Simulation summary

At the r²SCAN level, the (01-12) surface of AuRhS2 (space group R-3m) shows an ionization potential of 5.73 eV.